Li7Si2 (No. 164) / r²SCAN / E_form -0.2 eV atom⁻¹
Th3PtCd5 (P-6) / r²SCAN / E_form -0.5 eV atom⁻¹
CaMgTi2O6 (No. 11) / r²SCAN / E_form -3.3 eV atom⁻¹
Ti2NbH (No. 119) / r²SCAN / E_form -0.1 eV atom⁻¹